- W2MoVS8 (space group Pmm2), Re substitutional on W (Re_{W}) (site 1 of 2), 1 out of 4: GGA-PBE (remark: doubtful: it includes the strain energy of another functional's geometry) substitutional energy 1.17 eV
- stishovite (SiO2) (space group P42/mnm), neutral F interstitial defect (F_{i}), supercell of 24 atoms: GGA-PBE total magnetic moment per cell 1 μB, max. atomic spin moment m_s 0.513 μB
- Cu2ZnSnS4 (space group I-42m), neutral S vacancy, 32-atom cell: HSEsol calculated widest gap in the density of states around E_F 1.017 eV, calculated occupied-unoccupied gap 1.017 eV
- B3Al2P5 (space group Cm), Zn substituting for Al (site 1 of 2), 1 in 6: HSE calculated occupied-unoccupied gap 0.000 eV
- InAlN2 (space group P3m1), (11-20)-oriented surface, 9.9-Å-thick slab: GGA-PBE valence band maximum below the vacuum level 5.27 eV
- MnSiO4 (space group Cmmm), neutral O-site vacancy (V_{O}) (next to 1 Mn and 2 Si), pure-element reservoirs, 36-atom supercell: DFT-LDA (remark: doubtful: it includes the strain energy of another functional's geometry) E_f 3.97 eV
- MnPtSb (space group F-43m), (110) surface, 4.4 Å film: BLYP magnetic moment per atom 1.35 μB per atom
- beta-Ge3N4 (space group P63/m), S substituting for N (site 1 of 2), 1 in 16: DFT-LDA (remark: doubtful: it includes the strain energy of another functional's geometry) substitutional energy 3.50 eV
- Ba2Sr2IrRhO8 (space group Amm2): DFT-LDA DOS within ~0.4 eV of E_F 0.485 states/eV per atom, spin polarization ratio near the Fermi energy -7.71 %, max. atomic spin moment m_s 0.308 μB
- GaAlNAs (space group Pmm2), Si substituting for Ga, 12.5% Si: GGA-PBE DOS within ~0.4 eV of E_F 0.095 states/eV per atom
- Ti3NbN4 (space group P4/mmm), neutral C interstitial defect (C_{i}), pure-element reservoirs, 32-atom supercell: GGA-PBE E_f 5.14 eV
- NbSnS4 (space group C2/m): DFT-LDA (remark: doubtful: it includes the strain energy of another functional's geometry) formation energy per atom -0.77 eV atom⁻¹
- In2GaP2As (space group Imm2), (010)-oriented surface, 6.1-Å-thick slab: HSE06@PBE calculated bandgap energy 0.98 eV
- Sn4GeSi3 (space group Pmm2): GGA-PBEsol Hill shear modulus 29.85 GPa, Hill Young's modulus E_H 74.96 GPa, polycrystalline Poisson's ratio ν (Hill average) 0.256, Vickers hardness H_V from an empirical formula 4.507 GPa
- CuO (space group P42/mmc), (101)-oriented surface, 7.6-Å-thick slab: PBE+D3(BJ) DOS within ~0.2 eV of E_F 0.679 states/eV per atom
- TiSiGe (space group F222), Nb substitutional on Ti (Nb_{Ti}) (next to 4 Ge and 6 Si), 12.5% Nb-doped: GGA-PBE cell length a 4.933 Å, unit-cell parameter b 8.473 Å, c-axis length 8.722 Å, mean distance between the dopant and its 10 nearest neighbours 2.759 Å, relative change in mean atomic volume 0.299 %